DFT results

tetragonal YCu4Zn2 [No. 139] was studied in PET-OMat-S (machine-learned potential), where its atomic volume equals 15 A^3/atom.
Within PBEsol, Al4N2AsSb [Pmm2] is found to have an atomic volume of 17 A^3/atom.
Within rev-vdW-DF2, tetragonal rubidium hexabromotellurate(IV) [No. 87] (remark: doubtful: it includes the strain energy of another functional's geometry) is found to have a formation enthalpy of -1.3 eV per atom.
trigonal CdHg2Zn3S6 [No. 156] was studied in r2SCAN (remark: without LO-TO splitting), where its ω_max(Γ) equals 340 cm⁻¹.
Within PBEsol, Zr4Nb4AlGa3 [Amm2] (remark: doubtful: the cell and its end members may not have kept one structure) is found to have a mixing energy relative to ZrNbGa and ZrNbAl in the I4/mmm structure of 0.935 meV per atom.
HfZrRu2Sb2 [P-4m2] was studied in WC, where its average DOS within approximately ±0.2 eV of the Fermi level equals 1.326 states/eV per atom.
Within PBEsol, tetragonal Be2CuScTe4 [No. 121] is found to have a theoretical bandgap energy of 1.0 eV.
Within PET-OMat-S (machine-learned potential), orthorhombic SrAu2GeSn [No. 44] is found to have a bulk modulus B0 of 56 GPa.
trigonal AgAsSe [No. 164] was studied in HSE06, where its average DOS within approximately ±0.2 eV of the Fermi level equals 0.317 states/eV per atom.
Cd4Zn3S6Se [R3m] (at 1 GPa) was studied in MACE-MPA-0 (machine-learned potential), where its lowest zone-center optical phonon frequency (negative if imaginary) equals 22.25 cm⁻¹.
Within GW (G0W0 from r²SCAN), hexagonal chromium disilicide is found to have a theoretical bandgap energy of 0.5 eV. In the lab, it shows a band gap of 0.3 eV (approximate).
rhombohedral TeSeO6 [No. 148] (superlattice, 1/1 stacking) was studied in TASK, where its harmonic average of the effective mass of holes over crystal directions equals 2.458 mₑ.
Within HSE12, orthorhombic Zr3SiSe [No. 63] is found to have an atomic volume of 20 A^3/atom.
TiPt4 [I4/m] was studied in optB88-vdW (remark: doubtful: it includes the strain energy of another functional's geometry), where its formation enthalpy equals -0.6 eV per atom.
RbIrS2 [R3m] was studied in PBEsol, where its me* equals 0.42 mₑ.
Within HLE17, tetragonal AuIn3Sb2Te2 [No. 115] is found to have a theoretical bandgap energy of 0.0 eV.